Computed values

## I2 stacking fault on (0 0 0 1) with displacement vector 1/3[1 0 -1 0] in hcp Ru
PBEsol + Landauer transport results
remark: the same calculation in r2SCAN missed its lab check
areal resistance: 0.234 fΩ m²
average electron reflection coefficient: 28.0 %
area-normalised Landauer conductance, G/A: 1.200 ×10¹⁵ S/m²

## an O vacancy with added F near the interface of amorphous Al2O3 on amorphous InGaZn4O7, 0.7 Å into the amorphous Al2O3 from interface 1
HISS results
remark: one site in one model; includes a wider rearrangement of the stack; a lower structure may be missing; not checked against measurements
binding energy with respect to atomic F (positive = exothermic binding) at EF = EV of amorphous InGaZn4O7: 2.43 eV
energy released on binding a free F atom, with the Fermi level at mid-gap of amorphous InGaZn4O7: 4.13 eV
energy required to remove the F atom to a free atom, with the Fermi level at the CBM of amorphous InGaZn4O7: 5.83 eV

## amorphous InGaZnO4 of low density (5.53 g/cm³), O atom (bonded to 4 In; 3.57 Å from the defect) at an O vacancy holding one H (charge -1; as H on metal; the missing O was bonded to 1 In and 2 Zn; nearest metals Zn at 1.2 Å, In at 1.9 Å, Zn at 2.1 Å, Ga at 3.1 Å and Zn at 3.7 Å)
r2SCAN results
remark: such values missed their lab check; a learned potential made the glass; metals trap two of the electrons, and in HSE06 such forms are almost never as stable as charge +1; includes a lasting rearrangement of the glass
C_Q(¹⁷O): -3.41 MHz
asymmetry ηQ of the quadrupole coupling tensor: 0.34

## bare W(110), reaction AlCl3 → AlCl2* + Cl* at a full inhibitor layer of butanethiol (bound by BuSH → C4H9* + S* + ½ H2; 2.7 per nm²), less one molecule per cell,, 1.48 nm² cell, gas at 10 Pa
transition-state theory on r2SCAN+rVV10 results
remark: not checked against measurements; an upper limit; with estimated vibrations
log10 of the reaction probability at 250 °C: 0.0

## amorphous InGaO_x (In/Ga = 1/1), metal atom (of those within 4 Å) whose 1s level changes most at an O vacancy (charge +2)
r2SCAN results
remark: such values missed their lab check, which had only other elements; a learned potential made the glass; some sites include a lasting rearrangement of the glass
¹¹⁵In NMR quadrupolar coupling magnitude abs(C_Q), averaged over 10 In sites: 242 MHz
¹¹⁵In C_Q magnitude (min. of 10 In sites): 99 MHz
largest ¹¹⁵In NMR quadrupolar coupling magnitude C_Q among 10 sites where the atom in question is indium: 394 MHz
standard deviation (1σ) of the magnitude of the ¹¹⁵In quadrupolar coupling constant C_Q over 10 In sites: 89 MHz
mean absolute ¹¹⁵In NQCC (C_Q) for the 4 sites with 5 O in the first coordination shell: 208 MHz
mean absolute ¹¹⁵In NQCC (C_Q) for the 4 sites with 6 O in the first coordination shell: 243 MHz

## B2* dissociation into 2 B* on the Si-terminated IrSi(011) surface (lattice parameters b < a < c)
r2SCAN+rVV10//rev-vdW-DF2 results
remark: not checked against measurements
reaction energy at infinite separation of the adsorbed species: 1.21 eV

## β-Si3N4 (P63/m), Mg on Si's site next to Ti on Si's site, charge -2, C1 symmetry, local vibrational mode: the 2nd highest of 4, mostly of atoms other than the defect's Mg
r2SCAN results
remark: may lie within the host's longitudinal optical band
harmonic wavenumber ν̃: 1186 cm^-1
harmonic wavenumber after ¹⁴N → ¹⁵N isotope substitution at an N site 1.94 Å from the defect Mg atom: 1159 cm^-1

## non-crystalline Al2O3 with 7.2 surface OH groups per square nanometer, reaction C3H9Si* + H2 → C3H10Si + H* at a full inhibitor layer of (diethylamino)trimethylsilane (bound by SiMe3(NEt2) + H* → SiC3H9* + C4H11N; 2.7 per nm²), 1.11 nm² slab cell, gas phase at 10 Pa
transition-state theory on rev-vdW-DF2//r2SCAN+rVV10 results
remark: r2SCAN+rVV10 missed its lab check on layers' densities and losses; one patch of a glass that a learned potential made; the slab has a lower form; with estimated vibrations
log10 of the site-normalized net reaction rate in s⁻¹ at 150 °C, with competing channels neglected: -24.4
log10 of the site-normalized net reaction rate in s⁻¹ at 250 °C, with competing channels neglected: -19.2
log10 of the site-normalized net reaction rate in s⁻¹ at 350 °C, with competing channels neglected: -15.8
log10 of the site-normalized net reaction rate in s⁻¹ at 450 °C, with competing channels neglected: -13.2

## amorphous In-Ga-Zn oxide (In:Ga:Zn = 1:3:2), Ga atom (bonded to 5 O; 3.84 Å from the defect) at an O vacancy holding one H (charge +1; as H on metal; the missing O was bonded to 2 In, 1 Ga and 1 Zn; nearest metals In at 2.1 Å, In at 2.2 Å, Ga at 2.2 Å, Zn at 2.6 Å and Zn at 3.6 Å)
LAK on r2SCAN geometries results
remark: such values missed their lab check; a learned potential made the glass
gallium-71 quadrupolar coupling C_Q: -12.0 MHz

## reaction Rh(EtCp)* → Rh* + (EtCp)* on Rh(211)
RPBE//rev-vdW-DF2 results
remark: an earlier saddle may be higher
ETS − EIS, with the adsorbed reactant as initial state: 0.67 eV

## Sc-substituted wurtzite AlN (33.3% cation-site substitution), biaxially strained (+1%) (0001) film, single Al32Sc16N48 SQS, coherent polarization reversal through the layered hexagonal phase
PBEsol results
remark: not checked against measurements
ferroelectric switching energy barrier: 126.6 meV per formula unit
ΔE(reversed − initial), same dopant site occupancy: 1.3 meV per formula unit

## Si, nearest-neighbor Ge_Si–v_Si pair, charge -1, spin 3/2, about C3v symmetry, nucleus: Ge with 3 Si at 2.44 Å, part of the defect, 3.43 Å from the atom with the most spin
HSE06 results
remark: the ground state is unsure; the isotropic part lacks core polarization
germanium-73 hyperfine tensor eigenvalue closest to zero: -91.5 MHz
⁷³Ge A-tensor principal component (second largest in magnitude): -91.5 MHz
⁷³Ge principal hyperfine coupling constant (largest in magnitude): -103 MHz

## beta-SiC, K_C defect, charge state +3, free-carrier scattering neglected, defect concentration 1 × 10²⁰ cm⁻³
HSE06 (partly with r2SCAN force constants) + T-matrix and Boltzmann transport results
remark: the same calculation in r2SCAN missed its lab check on dopants that give free carriers; from a small supercell, whose images affect the defect strongly
average inverse relaxation time for phonon-defect scattering at 2 THz (mass term only): 0.064 ns⁻¹
average inverse relaxation time for phonon-defect scattering at 3 THz (mass term only): 0.37 ns⁻¹
average inverse relaxation time for phonon-defect scattering at 4 THz (mass term only): 1.4 ns⁻¹
average inverse relaxation time for phonon-defect scattering at 6 THz (mass term only): 13 ns⁻¹
average inverse relaxation time for phonon-defect scattering at 8 THz (mass term only): 61 ns⁻¹
average inverse relaxation time for phonon-defect scattering at 12 THz (mass term only): 27 ns⁻¹

## Ti_3/ML-WSe2 (ML = monolayer), unreacted with the surface
r2SCAN+rVV10 results
remark: this method missed its lab check; rests on an intact structure that is metastable against reacting with the surface
energy of the heaped or upright form less the flat-lying form: 1.95 eV

## AlMe2(OiPr) adsorbed on bare Si0.5Ge0.5(100), with buckled dimers (p(2×2)), coverage 0.82 per nm², intact
r2SCAN+rVV10 results
remark: one random arrangement of the alloy; at best metastable, as a reacted form is lower in r2SCAN+rVV10
net Bader charge of the adsorbate: -0.14 e
vacuum level shift ΔE_vac due to adsorption: -0.46 eV

## short-circuited MoN(0001)/Pca2_1-ZrO2(001)/MoN(0001) heterostructure with each electrode terminated by its Mo plane, monodomain ferroelectric 8 cation layers thick, NiAs-phase MoN strained to be commensurate with it, sharp interfaces, zero of polarization at cubic fluorite
spin-polarized r2SCAN+rVV10 on geometries relaxed without spin results
remark: the same calculation in HSE06 missed its lab check; the electrode is strained by up to 7.6%
electron injection barrier at the electrode from which the polarization points away: 1.19 eV
electron Schottky barrier height with polarization pointing toward the interface: 1.85 eV
φBp at the interface where P points from the electrode into the film: 3.22 eV
p-type Schottky barrier with polarisation pointing towards the interface: 2.56 eV

## gaseous Co(iPr-amd)2, iPr-amd: N,N'-diisopropylacetamidinato
ωB97M-V//PBE0-D3(BJ) results
energy of the doublet relative to the quartet: 59.5 kJ/mol

## ion-pair production in the gas phase (e + HfFCl2 → HfCl2⁺ + F⁻ + e)
ωB97M-V//ωB97X-D3(BJ) results
remark: not checked against measurements
thermodynamic energy threshold E_thr at 0 K: 10.97 eV

## an isolated pair of neutral Cl and Ar atoms, lowest electronic state found, relative to the separate atoms
scalar-relativistic r2SCAN results
remark: not checked against measurements
pair potential V(r) at r = 2.8 Å: 0.000 eV
pair potential V(r) at r = 3 Å: -0.030 eV

## perovskite SrTiO3 with 3 Ba for Sr in 4 formula units, lowest arrangement found, (001) film clamped to the lattice of LaNiO3, space group P4mm, pseudocubic axes a ≤ b
LDA results
remark: not checked against measurements; for one orientation of the dopants; the cell is polar, so this may be a frozen ferroelectric's response; omits the quantum motion that keeps real SrTiO3 non-polar; includes local shifts around the defects
P_ionic from formal oxidation states: 42.5 μC/cm2

## S + Ni system (two neutral atoms in free space), lowest-energy electronic solution found, vs. two non-interacting atoms
scalar-relativistic Hartree-Fock results
remark: not checked against measurements
pair potential V(r) at r = 1.8 Å: 0.942 eV

## gas-phase dissociative ionization e⁻ + tBuNHNH2 → NHtBu + NH2⁺ + 2 e⁻, parent molecule: tert-butylhydrazine
PBE0-D3(BJ)//ωB97X-D3(BJ) results
thermodynamic energy threshold E_thr at 0 K: 13.72 eV

## the gas-phase dissociative electron attachment e⁻ + WO2F → WOF⁻ + O
r2SCAN-D4//ωB97X-D3(BJ) results
remark: not checked against measurements; a ground state's spin is unsure
thermodynamic energy threshold E_thr at 0 K: 5.92 eV

## the aqueous equilibrium [Ni(H2O)6]²⁺ + C6H12NO4⁻ ⇌ [Ni(C6H12NO4)(H2O)2]⁺ + 4 H2O, ligand, in any protonation state: bicinate
r2SCAN-D4/SMD//B3LYP-D4 with no outer waters results
remark: the same calculation in ωB97M-V/SMD missed its lab check; the method's mean absolute error on like measurements is 8.8 log units
common logarithm of the equilibrium binding constant at 25 °C: 18.0

## gaseous IrMe(CO)4, name: tetracarbonyl(methyl)iridium
binary-encounter-Bethe (BEB) theory on Hartree-Fock orbitals with an ωB97M-V threshold results
remark: not checked against measurements; Hartree-Fock's electronic state may differ from DFT's
peak electron-impact TICS: 18.3 Å²
electron energy at the peak of the ionisation cross section: 88 eV

## Sn_In + H near the interface of amorphous HfO2 on amorphous In3GaZn2O8, depth in a-In3GaZn2O8 = 6.6 Å, relative to interface 1
HISS results
remark: one site in one model; not checked against measurements
binding energy with respect to atomic H (positive = exothermic binding) at EF = EV of amorphous In3GaZn2O8: 5.62 eV
energy released on binding a free H atom, with the Fermi level at mid-gap of amorphous In3GaZn2O8: 4.02 eV
energy required to remove the H atom to a free atom, with the Fermi level at the CBM of amorphous In3GaZn2O8: 2.43 eV

## initially bare Mo(100), after adsorbing 7.6 S per nm², reaction S(g) → S(surface), 0.79 nm² cell
rev-vdW-DF2//r2SCAN+rVV10 results
remark: r2SCAN+rVV10 missed its lab check; r2SCAN+rVV10's magnetism here may be an artefact
cumulative average reaction energy up to this coverage, starting from zero: -6.20 eV

## [In(H2O)6]³⁺(aq) + C6H8N3O2⁻(aq) ⇌ [In(C6H8N3O2)(H2O)3]²⁺(aq) + 3 H2O, ligand, in any protonation state: L-histidinate
ωB97M-V/C-PCM//B3LYP-D4 with no outer waters results
remark: the same calculation in ωB97M-V/SMD missed its lab check
common logarithm of the equilibrium binding constant at 25 °C: 37.1

## SrF2(111), reaction Sr* + 2 F* + Hacac(g) → Sr vacancy + SrF(acac)(g) + HF(g) at a top Sr atom (originally bonded to 7 F), 1.29 nm² supercell
HSE06-D3(BJ)//r2SCAN+rVV10 results
remark: r2SCAN+rVV10 missed its lab check on which materials etch
ΔE_overall per atom removed: 6.11 eV

## Sc-substituted wurtzite GaN (37.5% cation-site substitution), stress-free, Ga30Sc18N48 SQS supercell, one configuration
LDA results
remark: not checked against measurements
stiffened longitudinal acoustic velocity along c: 6.89 km s⁻¹

## GaAl7N8 (Cm), Ru on Ga's site, an ordered alloy, with the pure elements as reservoirs
rev-vdW-DF2 with HSE06 band edges results
remark: not checked against measurements
defect formation enthalpy with the Fermi energy at midgap: 4.66 eV
most stable charge state with the Fermi level at midgap: 1 e

## gas-phase dissociative electron attachment e⁻ + iPr → CH3CH⁻ + CH3, parent molecule: isopropyl radical
CCSD(T)//ωB97X-D3(BJ) results
remark: not checked against measurements
thermodynamic energy threshold E_thr at 0 K: 3.80 eV